Computed values

Cu_Ga defect in a free-standing GaS monolayer by r2SCAN+rVV10 (remark: such values missed their lab check) → transition level above valence band (0/-1) 1.44 eV, transition level below conduction band (0/-1) 1.36 eV, transition level relative to the vacuum level (0/-1) -5.05 eV, transition level above valence band (-1/-2) 2.64 eV, transition level below conduction band (-1/-2) 0.17 eV, transition level relative to the vacuum level (-1/-2) -3.85 eV
anatase (titanium dioxide), substitutional Pt on the Ti site by HSE06 hybrid DFT (remark: not converged with the cell's size; spin-orbit coupling matters here, and is left out; less sure for a partly filled d or f shell; a charge may not be stable; the carriers may be the host's own; the host's gap is unsure) → transition level above valence band (+4/+3) 0.57 eV, transition level below conduction band (+4/+3) 3.11 eV
NH2_S defect in free-standing single-layer 2H-WS2 by r2SCAN+rVV10 (remark: such values missed their lab check) → transition level above valence band (+1/0) 1.00 eV, transition level below conduction band (+1/0) 0.97 eV, transition level relative to the vacuum level (+1/0) -4.95 eV, transition level above valence band (0/-1) 1.98 eV, transition level below conduction band (0/-1) -0.01 eV, transition level relative to the vacuum level (0/-1) -3.97 eV
zincblende gallium arsenide, O in an interstitial position by r2SCAN with HSE06 band edges (remark: a lower state may be missing; spin-orbit coupling matters here, and is left out; a charge may not be stable) → transition level above valence band (0/-2) 1.13 eV, transition level below conduction band (0/-2) 0.22 eV
substitutional OH on the S site in freestanding single-layer 1T-HfS2 by r2SCAN+rVV10 (remark: depends on the cell's size; such values missed their lab check) → transition level above valence band (0/-1) 1.76 eV, transition level below conduction band (0/-1) -0.13 eV, transition level relative to the vacuum level (0/-1) -4.95 eV
alpha-Al2O3 in R-3c, interstitial C, net spin 1 μB at charge -1 and 0 μB at charge -2 by HSE06 hybrid DFT → transition level above valence band (-1/-2) 5.43 eV, transition level below conduction band (-1/-2) 2.68 eV
InAl7N8 in Cm, No. 8, substitutional Ni on the In site, ordered alloy by HSE06 hybrid DFT (remark: less sure for a partly filled d or f shell; the host's gap may be too narrow; this method missed its lab check) → transition level above valence band (+1/0) 0.13 eV, transition level below conduction band (+1/0) 4.42 eV, transition level above valence band (0/-1) 2.28 eV, transition level below conduction band (0/-1) 2.27 eV
a vacancy of Se beside a vacancy of Se in free-standing monolayer PdSe2 (pentagonal) by dielectric-dependent range-separated hybrid r2SCAN (remark: such values missed their lab check) → transition level above valence band (-1/-2) 2.86 eV, transition level below conduction band (-1/-2) -0.06 eV, transition level relative to the vacuum level (-1/-2) -3.44 eV